With GGA-PBEsol, we obtain for MnZn2 in P4/mmm, tetragonal (remark: not the ground state) a total magnetic moment per atom of 0.90 μB/atom.